Relaxed structures from a DFT study of interstitial H near the interface of HfO2 on In-terminated InP(001)

They can include metastable forms and reference structures, such as a clean host or a free molecule. Learned potentials proposed many of the starting structures, and made any amorphous part.

A periodic cell (H3Hf40In48O91P40, charge -1), relaxed in r2SCAN:
222
Lattice="11.8136 0 0 0 11.8136 0 -0.8021 0.7051 27.9106" pbc="T T T"
O 1.433 1.551 0.135
In 2.194 6.081 0.051
In 5.179 9.053 0.129
In 11.575 8.823 0.219
In 9.017 5.497 0.351
In 10.803 3.391 0.515
In 8.446 0.086 0.648
In 2.701 0.067 1.101
P 6.866 4.592 1.606
P 3.797 7.476 1.614
P 9.881 7.585 1.654
P 0.973 4.58 1.78
P 6.717 10.409 1.788
P 4.241 1.86 1.882
P 0.961 10.347 1.971
P 9.843 1.593 2.083
In 5.352 6.034 3.071
In 2.531 3.223 3.248
In 11.364 6.126 3.213
In 8.357 9.011 3.16
In 8.263 3.164 3.277
In 2.523 8.888 3.335
In 11.36 0.104 3.419
In 5.475 0.153 3.362
P 6.89 7.476 4.617
P 1.094 1.653 4.728
P 9.85 4.625 4.692
P 6.932 1.635 4.834
P 3.999 4.651 4.761
P 1.003 7.505 4.816
P 9.829 10.412 4.769
P 3.958 10.466 4.779
In 11.356 3.127 6.142
In 2.503 0.161 6.24
In 5.441 3.147 6.226
In 8.375 6.072 6.173
In 5.498 8.973 6.171
In 11.348 9.007 6.245
In 8.449 11.958 6.238
In 2.519 6.069 6.255
P 9.949 1.618 7.692
P 3.981 1.662 7.697
P 1.014 4.582 7.669
P 6.936 4.599 7.717
P 9.873 7.513 7.684
P 4.01 7.552 7.716
P 6.981 10.442 7.674
P 1.021 10.5 7.715
In 8.455 3.103 9.129
In 2.505 3.154 9.149
In 11.386 6.077 9.146
In 5.51 11.973 9.066
In 5.471 6.078 9.209
In 2.515 9.028 9.173
In 8.462 8.997 9.186
In 11.399 11.97 9.227
P 6.986 1.586 10.583
P 9.938 4.575 10.598
P 4.045 10.539 10.561
P 1.071 1.695 10.661
P 3.922 4.642 10.685
P 1.034 7.549 10.657
P 6.999 7.524 10.673
P 9.99 10.399 10.703
In 5.454 3.075 11.971
In 5.515 9.086 12.033
In 2.615 12.034 12.028
In -0.333 3.252 12.129
In 8.508 6.016 12.114
In 8.465 11.895 12.054
In 2.443 6.13 12.235
In 11.413 8.905 12.305
P 9.938 1.673 13.411
P 6.93 4.508 13.434
P 1.272 10.513 13.511
P 4.094 1.636 13.609
P 4.041 7.707 13.557
P 6.978 10.484 13.581
P 9.944 7.322 13.733
P 0.895 4.758 13.793
In 11.326 11.874 14.664
In 8.284 2.915 14.835
In 2.786 3.439 14.766
In 5.599 6.149 14.781
In 8.384 8.897 14.979
In 2.947 9.401 15.107
In 5.743 12.13 15.076
O 10.155 10.198 15.155
O 3.981 5.063 15.575
O 9.504 4.316 15.84
In 11.055 6.004 15.753
O 7.234 1.48 15.916
O 7.084 7.189 15.853
O 4.489 10.61 16.027
H 2.148 8.99 16.573
O -0.342 7.947 16.68
O -0.169 11.814 16.72
O 2.539 3.095 16.824
Hf 10.729 9.854 17.025
O 1.027 5.664 17.119
O 8.646 9.028 17.138
Hf 3.211 5.136 17.445
O 5.107 1.158 17.579
O 7.054 3.621 17.666
Hf 8.987 4.079 17.75
O 3.064 7.144 17.825
Hf 7.245 7.398 17.84
O 6.864 11.239 17.778
O 9.148 2.034 17.872
O -0.026 2.833 17.915
O 10.318 5.753 17.861
Hf 4.884 10.866 17.953
Hf 7.147 1.522 18.135
Hf 3.445 2.027 18.235
Hf 1.034 7.566 18.188
Hf 10.966 1.078 18.34
O 4.466 3.85 18.334
O 5.509 6.304 18.299
O 5.891 8.803 18.279
O 0.593 9.552 18.335
O 9.788 11.12 18.307
O 2.975 11.792 18.387
Hf 0.143 4.558 18.771
O 7.904 5.607 18.895
Hf 8.139 10.171 19.031
O 2.116 4.863 19.202
Hf 6.048 4.585 19.427
Hf 4.313 7.676 19.405
O 8.557 7.977 19.384
O 4.04 9.789 19.52
O 9.992 4.162 19.564
Hf 1.915 10.454 19.632
O 0.499 11.913 19.571
O 6.353 2.604 19.825
O -0.146 6.838 19.826
O 2.194 8.205 19.909
O 7.77 12.279 19.885
Hf 9.59 6.328 19.973
O 3.141 2.483 20.146
O 10.429 1.487 20.461
O 4.253 5.653 20.465
O 6.843 9.825 20.631
O 9.531 10.131 20.6
O 5.063 12.126 20.644
O 0.384 4.052 20.757
Hf 2.377 4.322 21.169
Hf 10.994 11.471 21.207
O 0.614 9.923 21.318
Hf 6.823 1.429 21.393
Hf 10.283 3.275 21.426
O 4.897 8.036 21.374
Hf 5.014 10.237 21.434
O 2.885 11.127 21.426
O 6.58 5.045 21.452
O 9.393 5.236 21.69
Hf 1.094 7.785 21.694
Hf 3.471 1.281 21.753
O 8.29 2.761 22.006
Hf 8.256 9.922 22.141
O 2.091 2.693 22.334
O 1.966 6.016 22.32
Hf 5.102 6.166 22.317
O 5.087 2.131 22.526
O 8.265 8.019 22.522
O 6.734 11.41 22.591
O 0.484 12.261 22.561
O 9.762 11.198 22.825
O -0.399 7.799 22.878
O 2.398 8.8 22.908
O 4.027 4.573 23.04
O -0.514 3.318 23.148
Hf 7.935 4.674 23.152
Hf 1.685 10.7 23.155
O 4.591 10.275 23.429
O 2.785 0.666 23.73
Hf 0.863 2.028 23.906
O 6.595 6.104 23.853
O 4.137 6.846 24.127
O 9.185 6.003 24.236
O 8.094 9.913 24.299
O 0.076 10.019 24.349
Hf 4.667 3.08 24.417
O 6.613 3.385 24.356
O 9.029 3.49 24.507
Hf 2.359 5.715 24.473
O 0.36 5.92 24.546
Hf 8.139 7.779 24.512
Hf 6.309 10.98 24.607
O 10.927 0.879 24.73
O 2.372 3.591 24.694
O 6.065 8.512 24.701
Hf 3.849 8.791 24.751
Hf 9.975 10.821 24.808
O 5.263 1.009 24.922
Hf 10.633 4.665 24.926
Hf -0.042 7.987 24.869
O 2.033 7.675 25.204
O 2.433 10.361 25.22
O 7.998 12.182 25.153
O 9.881 8.627 25.347
Hf 7.884 2.263 25.615
O 0.074 3.129 25.649
Hf 5.6 6.6 25.739
H 1.645 10.126 25.73
Hf 3.486 12.195 25.821
O 1.517 1.17 25.865
O 4.927 4.692 25.948
O 4.87 10.518 26.042
O 7.434 6.895 26.41
O 3.757 2.391 26.485
Hf -0.6 1.293 26.64
O 4.378 7.932 26.636
Hf 1.852 3.262 26.678
O 2.14 5.258 26.699
O 10.571 5.213 26.75
O 10.638 11.146 26.792
O 9.502 2.275 26.91
O 0.188 8.238 27.051
O 6.723 2.332 27.29
H 8.374 11.306 27.665
O 3.112 11.495 27.704
In 5.105 3.547 27.856

A periodic cell (H3Hf40In48O91P40, charge -1), relaxed in r2SCAN:
222
Lattice="11.8136 0 0 0 11.8136 0 -0.8021 0.7051 27.9106" pbc="T T T"
O 1.132 1.926 0.164
In 9.239 5.29 0.199
In 5.414 9.044 0.226
H 9.732 10.454 0.156
In 11.483 8.756 0.404
In 8.793 0.156 0.577
In 2.679 0.024 0.845
In 11.361 3.43 0.775
P 6.942 4.606 1.516
P 3.921 7.553 1.635
P 4.138 1.875 1.705
P 9.8 7.47 1.708
P 6.973 10.517 1.701
P 1.273 4.938 1.818
P 0.979 10.405 1.935
P 10.001 1.724 2.108
In 5.444 6.019 3.034
In 5.53 0.213 3.171
In 8.319 3.242 3.223
In 2.606 3.304 3.213
In 8.454 9.061 3.18
In 11.411 6.193 3.25
In 2.585 8.97 3.304
In 11.437 0.167 3.446
P 6.939 7.52 4.591
P 1.181 1.729 4.713
P 6.957 1.676 4.73
P 9.908 4.657 4.691
P 4.057 10.547 4.694
P 4.081 4.684 4.757
P 1.068 7.598 4.811
P 9.907 10.47 4.783
In 11.407 3.158 6.136
In 8.429 6.124 6.149
In 5.541 9.017 6.126
In 2.597 0.217 6.193
In 8.464 0.201 6.184
In 5.516 3.171 6.199
In 2.572 6.113 6.218
In 11.417 9.071 6.265
P 1.062 4.631 7.646
P 7.02 10.485 7.64
P 4.049 1.703 7.684
P 9.974 1.651 7.665
P 6.995 4.636 7.694
P 4.054 7.6 7.688
P 9.926 7.558 7.671
P 1.103 10.57 7.697
In 8.497 3.136 9.116
In 2.546 3.188 9.118
In 11.423 6.106 9.132
In 5.553 11.997 9.056
In 5.51 6.11 9.174
In 8.495 9.035 9.157
In 2.559 9.063 9.157
In 11.433 12.007 9.198
P 7.026 1.613 10.573
P 1.101 1.734 10.636
P 9.975 4.604 10.592
P 1.068 7.584 10.641
P 7.034 7.555 10.648
P 4.083 10.569 10.556
P 3.959 4.675 10.659
P 10.023 10.43 10.682
In 5.476 3.096 11.947
In 5.545 9.1 12.018
In 8.493 11.914 12.045
In 2.633 12.061 12.005
In -0.304 3.273 12.121
In 8.525 6.036 12.098
In 2.467 6.148 12.211
In 11.431 8.926 12.286
P 9.967 1.685 13.411
P 6.945 4.524 13.42
P 4.063 7.722 13.537
P 1.285 10.54 13.49
P 4.112 1.658 13.59
P 7 10.498 13.577
P 9.954 7.34 13.727
P 0.915 4.785 13.781
In 11.341 11.878 14.673
In 8.284 2.909 14.812
In 2.796 3.451 14.752
In 5.595 6.149 14.77
In 8.386 8.899 14.983
In 2.94 9.401 15.083
In 5.733 12.124 15.065
O 10.172 10.196 15.162
O 3.978 5.078 15.588
O 9.483 4.319 15.838
In 11.029 6.014 15.756
O 7.21 1.496 15.91
O 7.073 7.177 15.865
O 4.456 10.629 16.024
H 2.119 8.954 16.522
O -0.376 7.943 16.718
O -0.165 11.814 16.734
O 2.521 3.097 16.81
Hf 10.732 9.86 17.03
O 0.98 5.657 17.12
O 8.619 9.039 17.137
Hf 3.166 5.132 17.438
O 5.067 1.16 17.59
O 6.999 3.623 17.67
Hf 8.928 4.093 17.736
O 3.013 7.14 17.844
Hf 7.19 7.4 17.848
O 6.823 11.24 17.755
O 9.122 2.048 17.869
O -0.012 2.811 17.936
O 10.27 5.757 17.871
Hf 4.841 10.861 17.955
Hf 7.11 1.526 18.119
Hf 3.399 2.02 18.24
Hf 0.991 7.548 18.229
Hf 10.941 1.076 18.346
O 5.463 6.304 18.337
O 5.827 8.806 18.256
O 0.611 9.544 18.342
O 9.758 11.133 18.28
O 4.406 3.854 18.358
O 2.945 11.784 18.425
Hf 0.092 4.551 18.767
O 7.852 5.604 18.908
Hf 8.113 10.181 18.99
O 2.059 4.886 19.204
Hf 5.996 4.571 19.446
Hf 4.26 7.667 19.427
O 8.51 7.98 19.375
O 9.941 4.14 19.54
O 3.998 9.779 19.541
O 0.478 11.889 19.582
Hf 1.896 10.421 19.683
O 6.309 2.589 19.824
O -0.211 6.843 19.856
O 7.724 12.268 19.866
Hf 9.527 6.33 19.983
O 2.16 8.173 19.962
O 3.095 2.468 20.155
O 10.401 1.462 20.456
O 4.182 5.636 20.502
O 6.816 9.803 20.596
O 9.53 10.132 20.564
O 5.002 12.113 20.654
O 0.324 4.058 20.753
Hf 2.33 4.351 21.161
Hf 11.008 11.451 21.208
O 0.582 9.886 21.331
Hf 6.758 1.387 21.378
Hf 10.212 3.263 21.381
O 4.863 8.017 21.387
Hf 4.998 10.221 21.447
O 6.503 4.993 21.473
O 2.868 11.078 21.536
O 9.308 5.188 21.669
Hf 3.384 1.265 21.765
Hf 1.019 7.786 21.753
O 8.247 2.71 22.013
Hf 8.243 9.851 22.07
O 2.018 2.718 22.308
O 1.899 5.999 22.359
Hf 5.044 6.152 22.352
O 8.262 7.941 22.448
O 4.999 2.08 22.539
O 6.735 11.376 22.567
O 0.496 12.25 22.557
O 9.739 11.177 22.811
O -0.464 7.759 22.946
O -0.6 3.323 23.128
O 3.954 4.566 23.087
O 2.266 8.738 23.069
Hf 7.871 4.593 23.157
Hf 1.677 10.689 23.316
O 4.639 10.161 23.432
Hf 0.793 2.07 23.829
O 6.569 6.075 23.835
O 2.695 0.805 23.87
O 9.161 5.916 24.208
O 4.093 6.857 24.162
O 8.098 9.824 24.183
O 6.538 3.322 24.293
Hf 4.583 3.015 24.425
O 0.019 10.018 24.361
Hf 2.348 5.671 24.505
Hf 8.135 7.715 24.463
O 8.958 3.397 24.581
Hf 6.313 10.837 24.584
O 2.295 3.56 24.714
O 0.336 5.91 24.65
Hf 9.898 10.797 24.742
O 11.021 0.82 24.767
O 6.12 8.474 24.763
Hf 10.573 4.617 24.916
Hf -0.041 8.015 24.931
Hf 3.784 8.811 24.887
O 5.358 0.912 24.957
O 2.513 10.396 25.18
O 8.039 11.985 25.228
O 9.851 8.616 25.33
Hf 7.725 2.116 25.542
O 2.031 7.609 25.457
O 0.086 3.036 25.608
Hf 5.618 6.574 25.751
O 4.918 4.67 25.91
Hf 3.538 12.06 25.889
O 4.93 10.416 26.067
O 3.783 2.373 26.382
O 7.489 6.787 26.355
H 0.043 10.701 26.361
O 1.568 1.039 26.493
Hf -0.624 1.383 26.67
Hf 1.878 3.242 26.724
O 2.187 5.214 26.728
O 4.406 7.877 26.705
O 11.007 11.003 26.743
O 10.405 4.995 26.77
O 9.323 1.901 26.879
O 0.083 8.256 27.096
O 6.728 2.287 27.275
In 1.704 7.047 27.72
In 5.126 3.534 27.826
O 3.4 11.47 27.825

A periodic cell (H3Hf40In48O91P40, charge +1), relaxed in HSE06:
222
Lattice="11.8136 0 0 0 11.8136 0 -0.8021 0.7051 27.9106" pbc="T T T"
O 1.319 1.627 0.214
In 9.12 5.568 0.16
In 5.291 9.387 0.304
In 11.482 9.085 0.445
In 8.855 0.265 0.663
H 9.88 10.537 0.708
In 11.615 3.214 0.772
In 2.725 0.188 1.166
P 7.165 4.513 1.522
P 4.074 7.605 1.633
P 1.396 4.925 1.662
P 10.035 7.446 1.662
P 7.028 10.603 1.726
P 4.331 1.945 1.852
P 1.081 10.438 2.093
P 10.097 1.811 2.178
In 5.689 6.107 3.007
In 8.51 9.027 3.113
In 2.699 3.393 3.242
In 11.595 6.116 3.24
In 5.662 0.25 3.309
In 8.454 3.272 3.38
In 2.702 8.941 3.357
In 11.524 0.224 3.527
P 7.077 7.554 4.621
P 1.296 1.784 4.735
P 10.051 4.706 4.744
P 4.244 4.761 4.692
P 9.964 10.456 4.722
P 4.148 10.554 4.727
P 7.085 1.699 4.819
P 1.173 7.56 4.805
In 2.682 0.233 6.22
In 8.57 0.165 6.228
In 5.592 3.211 6.218
In 11.522 3.174 6.194
In 2.707 6.118 6.23
In 8.548 6.15 6.202
In 5.631 9.037 6.163
In 11.493 9.066 6.226
P 10.072 1.644 7.664
P 4.132 1.726 7.681
P 1.182 4.653 7.656
P 7.084 4.658 7.692
P 4.148 7.612 7.695
P 10.028 7.591 7.685
P 7.103 10.486 7.67
P 1.168 10.566 7.665
In 8.571 3.128 9.112
In 2.624 3.186 9.144
In 11.513 6.115 9.142
In 5.619 12.008 9.068
In 5.591 6.113 9.189
In 8.575 9.034 9.189
In 2.619 9.068 9.152
In 11.512 11.99 9.205
P 4.134 10.574 10.544
P 7.096 1.619 10.565
P 1.161 1.726 10.627
P 10.044 4.605 10.572
P 1.133 7.597 10.642
P 4.033 4.682 10.653
P 7.105 7.553 10.652
P 10.094 10.434 10.691
In 5.54 3.097 11.938
In 5.589 9.091 12.003
In 8.55 11.913 12.043
In 2.672 12.05 12.009
In -0.256 3.257 12.116
In 8.577 6.012 12.097
In 2.517 6.14 12.202
In -0.331 8.916 12.3
P 10.003 1.684 13.415
P 6.988 4.517 13.423
P 4.105 7.716 13.515
P 1.306 10.55 13.499
P 4.161 1.659 13.555
P 7.047 10.485 13.551
P 9.982 7.331 13.73
P 0.961 4.779 13.754
In 2.835 3.436 14.722
In 11.342 11.857 14.691
In 8.302 2.882 14.82
In 5.604 6.126 14.762
In 8.392 8.877 14.985
In 5.765 12.105 15.017
In 2.972 9.394 15.054
O 10.166 10.181 15.166
O 3.984 5.072 15.593
In 10.992 5.993 15.765
O 7.184 1.5 15.916
O 9.466 4.298 15.872
O 7.057 7.158 15.874
O 4.466 10.65 15.991
H 2.168 8.912 16.495
O -0.42 7.925 16.722
O 2.506 3.066 16.774
O -0.235 11.819 16.752
Hf 10.69 9.851 17.042
O 0.928 5.633 17.124
O 8.591 9.04 17.143
Hf 3.09 5.089 17.41
O 5.038 1.146 17.633
O 6.971 3.604 17.718
Hf 8.903 4.071 17.769
O 6.795 11.231 17.789
O 9.08 2.03 17.904
O 10.241 5.735 17.906
O 2.974 7.089 17.856
Hf 7.163 7.398 17.853
Hf 4.815 10.851 17.933
O -0.064 2.798 17.959
Hf 7.074 1.507 18.143
Hf 3.367 2.012 18.235
Hf 0.955 7.539 18.201
O 5.787 8.801 18.242
O 4.366 3.855 18.349
O 0.586 9.535 18.315
O 9.736 11.103 18.332
Hf 10.892 1.065 18.376
O 5.464 6.316 18.407
O 2.907 11.778 18.414
Hf 0.045 4.531 18.789
O 7.829 5.59 18.912
Hf 8.079 10.168 19.027
O 2.015 4.809 19.196
Hf 5.963 4.544 19.436
Hf 4.227 7.666 19.41
O 8.48 7.964 19.383
O 3.966 9.774 19.53
O 9.902 4.133 19.588
O 0.416 11.88 19.619
Hf 1.844 10.437 19.657
O 6.27 2.565 19.858
O -0.225 6.839 19.855
O 2.117 8.18 19.939
O 7.688 12.252 19.903
Hf 9.489 6.308 19.983
O 3.052 2.452 20.158
O 10.366 1.473 20.516
O 4.098 5.598 20.526
O 6.767 9.795 20.628
O 9.463 10.108 20.619
O 4.974 12.094 20.709
O 0.276 4.045 20.784
Hf 2.28 4.278 21.151
Hf 10.918 11.45 21.247
O 0.523 9.876 21.337
Hf 6.726 1.373 21.401
O 4.801 7.989 21.381
Hf 4.942 10.195 21.448
Hf 10.203 3.277 21.457
O 6.447 4.985 21.485
O 2.805 11.057 21.499
O 9.253 5.193 21.703
Hf 0.972 7.77 21.659
Hf 3.35 1.236 21.763
O 8.203 2.722 22.061
Hf 8.174 9.868 22.127
O 1.944 2.658 22.319
Hf 4.965 6.12 22.326
O 1.787 5.966 22.355
O 4.962 2.085 22.544
O 8.151 7.952 22.51
O 6.662 11.341 22.633
O 0.403 12.239 22.616
O -0.55 7.693 22.844
O 9.624 11.21 22.836
O 2.183 8.697 23.037
O 3.88 4.528 23.112
Hf 7.814 4.58 23.146
O 11.141 3.368 23.255
Hf 1.599 10.666 23.253
O 4.544 10.139 23.441
O 2.705 0.718 23.755
Hf 0.714 2.046 23.895
O 6.476 6.05 23.854
O 3.974 6.802 24.134
O 6.506 3.252 24.333
O 9.045 5.902 24.284
O 8.041 9.803 24.282
O -0.11 10.003 24.266
Hf 4.569 2.982 24.401
Hf 2.18 5.651 24.404
Hf 8.021 7.707 24.483
O 8.896 3.408 24.638
Hf 6.213 10.81 24.631
O 10.79 0.904 24.744
O 2.115 3.582 24.671
Hf -0.169 8.001 24.734
O 0.13 5.88 24.77
O 5.969 8.476 24.805
Hf 3.673 8.783 24.824
Hf 9.854 10.803 24.8
O 5.21 0.861 24.957
Hf 10.379 4.634 25.166
O 2.377 10.344 25.155
O 7.901 11.964 25.318
O 1.866 7.582 25.354
O 9.813 8.467 25.371
Hf 7.727 2.094 25.604
Hf 5.469 6.517 25.698
Hf 3.368 12.071 25.768
O 1.387 1.214 25.89
O -0.13 3.21 25.874
O 4.943 4.601 25.991
O 4.764 10.397 26.123
O 3.679 2.362 26.363
O 7.32 6.84 26.384
Hf -0.654 1.211 26.633
O 4.127 7.7 26.64
Hf 1.825 3.244 26.651
O 2.191 5.207 26.671
O 10.654 11.072 26.728
H 0.916 9.378 26.841
O 9.318 1.911 26.974
O 9.817 5.053 27.145
O 0.389 8.652 27.209
O 6.718 2.265 27.326
In 2.107 7.129 27.537
In 5.119 3.481 27.825
O 3.088 11.618 27.755

A periodic cell (H3Hf40In48O91P40, charge +1), relaxed in HSE06:
222
Lattice="11.8136 0 0 0 11.8136 0 -0.8021 0.7051 27.9106" pbc="T T T"
H 9.457 10.503 0.086
O 1.319 1.628 0.212
In 9.086 5.603 0.211
In 11.706 8.818 0.295
In 5.267 9.352 0.299
In 8.709 0.176 0.628
In 11.55 3.15 0.825
In 2.705 0.156 1.167
P 7.139 4.486 1.532
P 4.022 7.57 1.619
P 1.34 4.859 1.695
P 10.034 7.492 1.657
P 6.929 10.566 1.818
P 4.301 1.917 1.875
P 1.044 10.367 2.021
P 10.013 1.683 2.143
In 5.63 6.07 3.006
In 8.469 9.001 3.136
In 11.547 6.089 3.238
In 2.642 3.342 3.264
In 2.661 8.916 3.349
In 5.587 0.225 3.371
In 8.429 3.201 3.371
In 11.483 0.138 3.498
P 7.035 7.508 4.622
P 1.24 1.71 4.725
P 4.201 4.721 4.698
P 10.009 4.659 4.733
P 9.931 10.412 4.744
P 7.048 1.671 4.842
P 1.138 7.529 4.803
P 4.082 10.513 4.762
In 2.627 0.196 6.244
In 11.489 3.134 6.182
In 5.559 3.191 6.231
In 2.675 6.093 6.229
In 8.511 6.105 6.197
In 5.6 9.003 6.166
In 11.467 9.025 6.239
In 8.545 11.953 6.238
P 1.151 4.619 7.648
P 10.045 1.621 7.674
P 4.095 1.699 7.684
P 7.052 4.632 7.707
P 9.993 7.55 7.684
P 4.118 7.582 7.702
P 1.127 10.53 7.689
P 7.074 10.458 7.671
In 8.549 3.108 9.119
In 2.6 3.168 9.146
In 11.49 6.086 9.138
In 5.595 11.989 9.066
In 5.567 6.096 9.199
In 2.598 9.044 9.161
In 8.553 9.009 9.186
In 11.485 11.972 9.217
P 4.114 10.558 10.548
P 7.072 1.601 10.568
P 1.141 1.711 10.633
P 10.024 4.586 10.579
P 1.11 7.573 10.643
P 4.01 4.665 10.66
P 7.084 7.538 10.658
P 10.068 10.413 10.693
In 5.528 3.089 11.941
In 5.576 9.083 12.007
In 8.536 11.902 12.043
In 2.66 12.041 12.011
In -0.268 3.247 12.12
In 8.567 6.006 12.1
In 2.504 6.132 12.206
In -0.343 8.906 12.297
P 9.993 1.673 13.415
P 6.979 4.513 13.426
P 4.093 7.711 13.52
P 1.297 10.538 13.5
P 4.149 1.654 13.559
P 7.037 10.478 13.553
P 9.976 7.325 13.732
P 0.95 4.77 13.76
In 2.832 3.439 14.724
In 11.341 11.856 14.693
In 8.309 2.893 14.82
In 5.604 6.131 14.765
In 8.389 8.876 14.984
In 5.769 12.113 15.009
In 2.97 9.396 15.056
O 10.167 10.177 15.166
O 3.978 5.08 15.589
In 11.014 5.997 15.759
O 7.193 1.504 15.91
O 9.486 4.304 15.873
O 7.055 7.166 15.879
O 4.475 10.654 15.984
H 2.191 8.949 16.52
O -0.403 7.924 16.73
O 2.511 3.077 16.778
O -0.231 11.819 16.756
Hf 10.693 9.845 17.038
O 0.938 5.634 17.13
O 8.598 9.039 17.144
Hf 3.096 5.106 17.408
O 5.046 1.155 17.619
O 6.985 3.62 17.7
Hf 8.916 4.083 17.767
O 6.803 11.239 17.783
O 9.096 2.04 17.902
O 10.265 5.742 17.916
O 2.974 7.103 17.863
Hf 7.178 7.415 17.857
Hf 4.826 10.859 17.92
O -0.035 2.781 17.98
Hf 7.084 1.519 18.128
Hf 3.381 2.026 18.229
Hf 0.954 7.537 18.232
O 4.379 3.872 18.339
O 5.805 8.817 18.255
O 0.588 9.536 18.323
O 9.743 11.1 18.324
Hf 10.895 1.056 18.383
O 5.471 6.331 18.402
O 2.916 11.788 18.409
Hf 0.06 4.521 18.789
O 7.842 5.606 18.902
Hf 8.086 10.189 19.034
O 2.024 4.832 19.201
Hf 5.98 4.558 19.422
Hf 4.234 7.669 19.418
O 8.501 7.981 19.395
O 3.979 9.784 19.529
O 9.909 4.136 19.589
Hf 1.858 10.441 19.639
O 0.417 11.871 19.631
O 6.288 2.585 19.838
O -0.226 6.867 19.892
O 7.708 12.272 19.878
Hf 9.51 6.317 19.977
O 2.124 8.195 19.954
O 3.084 2.487 20.151
O 4.106 5.623 20.529
O 10.377 1.46 20.552
O 6.794 9.808 20.644
O 9.463 10.165 20.632
O 5.015 12.114 20.695
O 0.29 4.054 20.78
Hf 2.291 4.293 21.156
Hf 10.952 11.447 21.273
Hf 6.762 1.401 21.391
O 4.848 7.998 21.375
O 0.574 9.902 21.366
Hf 4.971 10.211 21.413
Hf 10.222 3.281 21.46
O 6.476 5.007 21.476
O 2.843 11.122 21.454
O 9.292 5.228 21.719
Hf 1.006 7.8 21.722
Hf 3.411 1.287 21.752
O 8.222 2.754 22.052
Hf 8.197 9.867 22.156
O 1.957 2.659 22.307
Hf 4.995 6.129 22.322
O 1.769 5.969 22.37
O 5.021 2.121 22.537
O 8.169 7.96 22.544
O 6.744 11.413 22.621
O 0.427 12.21 22.663
O 2.361 8.762 22.935
O 9.775 11 22.929
O -0.434 7.851 22.993
O 3.886 4.527 23.085
Hf 7.852 4.624 23.143
O -0.642 3.321 23.226
Hf 1.735 10.704 23.174
O 4.595 10.205 23.412
O 2.762 0.737 23.732
Hf 0.733 2.047 23.9
O 6.5 6.049 23.869
O 3.993 6.768 24.125
O 7.941 9.827 24.304
Hf 4.599 3.007 24.415
O 6.54 3.286 24.351
Hf 2.201 5.642 24.392
O 9.083 5.958 24.353
Hf 7.986 7.73 24.517
O 0.045 10.028 24.541
O 8.927 3.443 24.584
Hf 6.185 10.896 24.612
O 2.155 3.566 24.675
O 10.777 0.871 24.772
O 0.113 5.837 24.83
O 5.909 8.43 24.779
Hf 3.703 8.772 24.767
Hf 9.73 10.815 24.91
O 5.216 0.914 24.952
Hf -0.207 7.872 24.964
O 2.442 10.374 25.104
O 1.889 7.586 25.209
Hf 10.352 4.628 25.268
H 0.541 10.312 25.326
O 7.945 12.023 25.27
O 9.745 8.607 25.387
Hf 7.783 2.148 25.612
Hf 5.447 6.52 25.719
O -0.099 3.201 25.843
Hf 3.38 12.095 25.788
O 1.398 1.198 25.888
O 4.934 4.591 25.984
O 4.804 10.434 26.122
O 3.682 2.37 26.395
O 7.293 6.868 26.417
Hf -0.654 1.215 26.649
O 4.083 7.717 26.616
Hf 1.825 3.262 26.659
O 2.18 5.228 26.658
O 10.691 11.056 26.792
O 9.373 2.04 26.936
O 0.212 8.211 27.076
O 9.771 5.049 27.198
O 6.71 2.25 27.308
In 2.017 7.165 27.498
In 5.106 3.462 27.84
O 3.091 11.61 27.752
